Computed values

Task: estimate the r2SCAN ΔSCF on r2SCAN+rVV10 geometries result for a surface O atom (bonded to 2 Si, and to Al of the adsorbate; 0.4 Å below the adsorbate-free surface's top heavy atom) beside intact adsorbed AlMe3 on dried amorphous SiO2, with strained, exposed Si and 1.4 free OH per nm² (coverage 0.69 per nm²) (remark: its lab check passed, but had no case like this; one small patch, and a learned potential made the glass; the surface is metastable, as it has a lower form; partly dissociated, with a bond stretched by over 18%; at best metastable, as a reacted form is lower).
Answer: core-level O 1s binding energy (from the vacuum level of the adsorbate-free surface, calibrated to one measured line) 538.47 eV, core-level O 1s binding-energy shift (relative to the substrate's own line) 0.30 eV, initial-state part of the O 1s shift (relative to the substrate's own line) 0.79 eV and final-state (screening) part of the O 1s shift (relative to the substrate's own line) -0.49 eV

Q: What does PBEsol ΔSCF on r2SCAN+rVV10 geometries give for an O atom (bonded to C and Si, and to Ga of the surface) of intact adsorbed Si(OEt)4 on bare a-InGaZnO4 surface (coverage 0.86 × 10¹⁴ cm⁻²) (remark: its lab check passed, but had no case like this; one small patch, and a learned potential made the glass; at best metastable, as a reacted form is lower)?
A: The core-level O 1s binding energy (from the vacuum level of the adsorbate-free surface, calibrated to one measured line) is 537.63 eV and the core-level O 1s binding-energy shift (relative to the substrate's own line) is 1.54 eV.

Q: What does HSE06 ΔSCF on r2SCAN+rVV10 geometries give for a surface O atom (bonded to 3 Hf; 1.7 Å below the surface's top heavy atom; one of 6 alike) of hydroxylated monoclinic HfO2(-111), with 2.3 terminal OH, 2.3 bridging OH and 2.3 H2O per nm² (remark: its lab check passed, but had no case like this)?
A: The core-level O 1s binding energy (from the vacuum level, calibrated to one measured line) is 534.39 eV and the core-level O 1s binding-energy shift (relative to the substrate's own line) is -0.34 eV.

Task: estimate the r2SCAN ΔSCF on r2SCAN+rVV10 geometries result for an O atom (in CO2; bonded to C, and to Al of the surface) of reacted CO2 (turned into CHO3 (with OH from the slab, on Al)) on amorphous Al2O3 with a surface OH density of 7.2 nm⁻² (coverage 0.90 × 10¹⁴ cm⁻²) (remark: one small patch, and a learned potential made the glass; the surface is metastable, as it has a lower form; other products may be lower).
Answer: core-level O 1s binding energy (from the vacuum level of the adsorbate-free surface, calibrated to one measured line) 537.73 eV, core-level O 1s binding-energy shift (relative to the substrate's own line) 1.69 eV, initial-state part of the O 1s shift (relative to the substrate's own line) 0.96 eV and final-state (screening) part of the O 1s shift (relative to the substrate's own line) 0.73 eV

Task: estimate the RPBE ΔSCF on r2SCAN+rVV10 geometries result for an O atom (in C3H2CoNO4; bonded to N, and to 2 Ru of the surface) of reacted Co(CO)3(NO) (turned into C3HCoNO4 (with H from the slab, on H and Ru)) on Ru(0001) with one fcc-bound H atom per top-layer Ru atom (coverage 0.99 × 10¹⁴ cm⁻²) (remark: its lab check passed, but had no case like this; other products may be lower).
Answer: core-level O 1s binding energy (from the Fermi level, calibrated to one measured line) 531.18 eV

Task: estimate the PBEsol ΔSCF on r2SCAN geometries result for an O atom (bonded to 4 Hf at 2.16 to 2.37 Å; 4.4 Å into the amorphous HfO2 from the electrode's outer plane) in a stack of non-crystalline HfO2 confined between the (001) faces of two TiN electrodes (remark: atoms' shifts narrowly missed their lab check; one small model of the interface; the stack has a lower, rebuilt form; the oxide's binding energies are probably too high).
Answer: core-level O 1s binding energy (from the Fermi level, calibrated to one measured line) 531.71 eV